First-principles data

We ran TASK on a silicon vacancy (V_Si) near the interface of SiO₂ with (110)-oriented Si₀.₇₅Ge₀.₂₅ coherently strained to silicon (2.9 Å from interface 1 on the Si₀.₇₅Ge₀.₂₅ side) (remark: one site in one model; a metastable level in HSE06; includes a wider rearrangement of the stack; the carrier is trapped on other atoms nearby; its rebonding leaves an atom further out short of a bond; the same calculation in HSE06 missed its lab check) and found that its transition level above valence band of Si0.75Ge0.25 (0/-1) is 0.66 eV.